{"compound": "monoclinic Hf2S4SnTe2", "space_group": "Cm, No. 8", "method": "r²SCAN+D3(BJ)", "Te–neighbour distance averaged over the 3 closest atoms [Å]": 2.909}
{"compound": "tetragonal zinc orthostannate", "space_group": "I-42d, No. 122", "method": "SevenNet-0 (machine-learned potential)", "maximum zone-centre phonon frequency ω_max of the modelled cell [cm⁻¹]": 645.1}